First-principles data

r²SCAN ΔSCF gives the magnesium-hydrogen pair (Mg_Zn–H_i) in InGaZnO4 (space group P2/m) (Ga and Zn ordered in rows, charge +1, atom: Zn with 5 O at 1.93 to 2.26 Å, 2.2 Å from the defect) (remark: such values missed their lab check, which had only other elements) a core-level Zn 2p binding-energy shift (relative to the perfect crystal) of 0.70 eV, an initial-state part of the Zn 2p shift (relative to the perfect crystal) of 0.69 eV and a final-state (screening) part of the Zn 2p shift (relative to the perfect crystal) of 0.01 eV.